[HSE06] LaIr2GaGe [P4/nmm], (100) surface, 10.5 Å film: calculated energy gap = 0.00 eV
[r²SCAN] Hf₃NbMo₂N₆ [#146], neutral N vacancy defect (site 1 of 2), 48-site supercell: average displacement of first-nearest-neighbor atoms away from the defect site = 0.044 angstrom, largest displacement of a host atom = 0.105 angstrom
[r2SCAN+SOC] La2AuAl6Ge4 [R-3m] (remark: doubtful: it includes the strain energy of another functional's geometry): E_form = -0.56 eV/atom
[vdW-DF-cx] Ba2LaTaO6 [R-3], Ac substituting for Ba, 1 in 8: calculated max. energy gap near EF = 3.760 eV, calculated HOMO-LUMO energy gap ΔEHL = 0.000 eV